{"compound": "Zn2PtO4", "space_group": "P4122", "system": "temperature: 300", "method": "HSE", "c-axis κl at T = 300 K obtained by solving the BTE at the HSE06 level [W/m·K]": 21.34}
{"compound": "Mg₄Zr₁₅O₃₄", "space_group": "P1̄", "system": "temperature: 300", "method": "HSE", "c-axis κl at T = 300 K obtained by solving the BTE at the HSE06 level [W/m·K]": 1.98}
{"compound": "ordered Hg₀.₅Zn₀.₅Te", "space_group": "I4̄2d", "system": "temperature: 300", "method": "HSE", "c-axis κl at T = 300 K obtained by solving the BTE at the HSE06 level [W/m·K]": 1.69}
{"compound": "PtSiS", "space_group": "P2₁3", "system": "temperature: 300", "method": "HSE", "c-axis κl at T = 300 K obtained by solving the BTE at the HSE06 level [W/m·K]": 46.90}